Calculated properties

Formula	Symmetry	Case	Method	Work function [eV]
(10-10)-oriented hexagonal Hf$_3$IrAl$_3$Si$_2$ surface	P-62m	film 22.7 angstroms in thickness	r²SCAN	3.61
Pd$_2$Te	-	(001)-oriented film, ~12 Å thick	SCAN+rVV10	4.48